LDA predicts that AsBCa (C2/m, monoclinic) ((001) plane strained biaxially by -3.6%) has a calculated band gap of 0.0 eV.
PBE gives TiTa5Ru6 (P2/m) a calculated band gap of 0.0 eV.
MS2 gives LaTaO4 (P-4m2) a calculated band gap of 2.3 eV.
LDA gives Ga3InS2Se2 (P3m1, trigonal) a calculated band gap of 0.8 eV.
HSE06 predicts that BaSnO3 (barium stannate) (Pm-3m, cubic) (at the lattice parameters of BaFeO3) has a calculated band gap of 4.6 eV. Experiment gives unstrained BaSnO3 (perovskite, Pm-3m) a band gap of 3.2 eV.
PBE+D3(BJ) predicts that CdZn3SeTe3 (P3m1) (at 1.5 GPa) has a calculated band gap of 0.3 eV.
rVV10 gives Ge2BiSbTe5 (P1) (remark: doubtful: the k-points may have missed a band edge, or a crossing of bands) a calculated band gap of 0.3 eV.
SCAN predicts that HfO8Zr3 (P-4m2, tetragonal) ((110) plane strained biaxially by +3%) has a calculated band gap of 4.6 eV.
HSEsol predicts that BClN2Ti (I-4m2, tetragonal) (at the lattice parameters of BZrN2Cl) has a calculated band gap of 2.0 eV.
r²SCAN gives C3Ge3PbSi5 (Pm, monoclinic) a calculated band gap of 0.0 eV.
r²SCAN gives AgCu2Sn (R3m, rhombohedral) a calculated band gap of 0.0 eV.
PBEsol predicts that As2Cu4LiP (P4/mmm, tetragonal) (pressurized to 12 GPa) has a calculated band gap of 0.0 eV.
HSE06 gives AlGaIn4S3Se3 (Cm, monoclinic) a calculated band gap of 2.0 eV.
LDA gives SnPbO2 (Cmc21) a calculated band gap of 1.4 eV.
SCAN gives Al2B5N8Sc (Cm, monoclinic) a calculated band gap of 2.8 eV.
LDA predicts that MnSe (manganese selenide) (I-4m2, tetragonal) ((110) plane strained biaxially by -2%) (remark: doubtful) has a calculated band gap of 0.4 eV. Experiment gives unstrained MnSe (NaCl type, Fm-3m) a band gap of 2.5 eV.